MS-PBEl predicts that a Tl<sub>Al</sub> center in Sr<sub>2</sub>Pd<sub>4</sub>Zn<sub>3</sub>Al (P-4m2) (1 of 4 replaced) (remark: doubtful: it includes the strain energy of another functional's geometry) has a substitution energy of 0.87 eV.
DFT (PBEsol) gives a (110)-oriented surface of ZrMnRh<sub>2</sub> (Fm-3m) (film thickness 6.6 Å) a mean nearest-neighbor separation of 2.648 Å, a film thickness t from the outermost nuclear positions of 4.512 Å and a min. internuclear distance of 2.594 Å.